formula  case  theory  remark  result
bare TiN(100) surface  bis(ethylcyclopentadienyl)ruthenium adsorbed on a full inhibitor layer of 1,2-ethanedithiol (bound by ethanedithiol → C2H5S2* + ½ H2; 3.4 per nm²), less one molecule per cell,, slab cell with a surface area of 1.78 nm²  transition-state theory on rev-vdW-DF2//r2SCAN+rVV10  not checked against measurements; the reference layer relaxed to a lower form; with estimated vibrations  kB T² d ln k_des/dT for molecular desorption at 250 °C 0.92 eV; common logarithm of k_des in s⁻¹ for the molecularly adsorbed species leaving intact at 150 °C 7.2; common logarithm of k_des in s⁻¹ for the molecularly adsorbed species leaving intact at 250 °C 9.4; common logarithm of k_des in s⁻¹ for the molecularly adsorbed species leaving intact at 350 °C 10.8
bare NiSi(010) surface, indexed in Pnma with b as the shortest axis  tetrakis(ethylmethylamido)hafnium adsorbed, slab cell with a surface area of 2.26 nm²  transition-state theory on rev-vdW-DF2//r2SCAN+rVV10  not checked against measurements; the slab has a lower form  kB T² d ln k_des/dT for molecular desorption at 250 °C 2.37 eV; common logarithm of k_des in s⁻¹ for the molecularly adsorbed species leaving intact at 150 °C -3.2; common logarithm of k_des in s⁻¹ for the molecularly adsorbed species leaving intact at 250 °C 2.2; common logarithm of k_des in s⁻¹ for the molecularly adsorbed species leaving intact at 350 °C 5.9; common logarithm of k_des in s⁻¹ for the molecularly adsorbed species leaving intact at 450 °C 8.5
bare Ru(0001)  HfCl4 adsorbed on a full inhibitor layer of (dimethylamino)dimethyl(3,3,3-trifluoropropyl)silane (bound by SiMe2(C2H4CF3)(NMe2) → SiC7H15NF3* + ½ H2; 1.9 per nm²), less one molecule per cell,, 1.57 nm² cell  transition-state theory on optB88-vdW//r2SCAN+rVV10  not checked against measurements; with estimated vibrations  kB T² d ln k_des/dT for molecular desorption at 250 °C 2.68 eV; common logarithm of k_des in s⁻¹ for the molecularly adsorbed species leaving intact at 150 °C -14.3; common logarithm of k_des in s⁻¹ for the molecularly adsorbed species leaving intact at 250 °C -8.2; common logarithm of k_des in s⁻¹ for the molecularly adsorbed species leaving intact at 350 °C -4.1
amorphous SiO2 with 4.1 OH per nm²  bis(ethylcyclopentadienyl)ruthenium adsorbed on a full inhibitor layer of (dimethylamino)dimethyl(3,3,3-trifluoropropyl)silane (bound by SiMe2(C2H4CF3)(NMe2) + H* → SiC5H10F3* + C2H7N; 2.1 per nm²), 1.45 nm² cell  transition-state theory on r2SCAN+rVV10  not checked against measurements; one patch of a glass that a learned potential made; the slab has a lower form; with estimated vibrations  kB T² d ln k_des/dT for molecular desorption at 250 °C 0.70 eV; log10(ν_des / s⁻¹) for desorption of the intact molecule at 250 °C 18.2; common logarithm of k_des in s⁻¹ for the molecularly adsorbed species leaving intact at 150 °C 9.9; common logarithm of k_des in s⁻¹ for the molecularly adsorbed species leaving intact at 250 °C 11.5; common logarithm of k_des in s⁻¹ for the molecularly adsorbed species leaving intact at 350 °C 12.6
Si0.5Ge0.5(100) terminated with OH on the Si atom and H on the Ge atom of every dimer, on alternate sides of the row  MoF6 adsorbed, slab cell with a surface area of 1.22 nm²  transition-state theory on optB88-vdW//r2SCAN+rVV10  not checked against measurements; an electron probably moves on adsorption; one random arrangement of the alloy  kB T² d ln k_des/dT for molecular desorption at 250 °C 1.03 eV; common logarithm of k_des in s⁻¹ for the molecularly adsorbed species leaving intact at 150 °C 3.4; common logarithm of k_des in s⁻¹ for the molecularly adsorbed species leaving intact at 250 °C 5.8; common logarithm of k_des in s⁻¹ for the molecularly adsorbed species leaving intact at 350 °C 7.4; common logarithm of k_des in s⁻¹ for the molecularly adsorbed species leaving intact at 450 °C 8.5
clean Cu(111) surface  HfCl4 adsorbed on a full inhibitor layer of imidazole (bound by imidazole → C3H3N2* + ½ H2; 6.1 per nm²), less one molecule per cell,, slab cell with a surface area of 1.48 nm²  transition-state theory on rev-vdW-DF2//r2SCAN+rVV10  not checked against measurements; with estimated vibrations  kB T² d ln k_des/dT for molecular desorption at 250 °C 0.65 eV; common logarithm of k_des in s⁻¹ for the molecularly adsorbed species leaving intact at 150 °C 9.1; common logarithm of k_des in s⁻¹ for the molecularly adsorbed species leaving intact at 250 °C 10.6; common logarithm of k_des in s⁻¹ for the molecularly adsorbed species leaving intact at 350 °C 11.6
clean Co(0001) surface  H2O adsorbed on a full inhibitor layer of 3-hexyne (bound by hexyne → C6H9* + ½ H2; 3.4 per nm²), slab cell with a surface area of 1.47 nm²  transition-state theory on r2SCAN+rVV10  this method missed its lab check on layers' densities and losses  kB T² d ln k_des/dT for molecular desorption at 250 °C 0.12 eV; log10(ν_des / s⁻¹) for desorption of the intact molecule at 250 °C 13.5; common logarithm of k_des in s⁻¹ for the molecularly adsorbed species leaving intact at 150 °C 12.1; common logarithm of k_des in s⁻¹ for the molecularly adsorbed species leaving intact at 250 °C 12.4; common logarithm of k_des in s⁻¹ for the molecularly adsorbed species leaving intact at 350 °C 12.5; common logarithm of k_des in s⁻¹ for the molecularly adsorbed species leaving intact at 450 °C 12.6
bare Mo(110)  MoCl5 adsorbed on a full inhibitor layer of FC6H4NH2 (bound by FC6H4NH2 → C6H5NF* + ½ H2; 2.6 per nm²), 1.54 nm² cell  transition-state theory on r2SCAN+rVV10  not checked against measurements; the adsorbed precursor is ionized, so this holds only at about one per cell; with estimated vibrations  kB T² d ln k_des/dT for molecular desorption at 400 °C 1.86 eV; log10(ν_des / s⁻¹) for desorption of the intact molecule at 400 °C 16.8; common logarithm of k_des in s⁻¹ for the molecularly adsorbed species leaving intact at 250 °C -1.2; common logarithm of k_des in s⁻¹ for the molecularly adsorbed species leaving intact at 400 °C 2.9; common logarithm of k_des in s⁻¹ for the molecularly adsorbed species leaving intact at 550 °C 5.4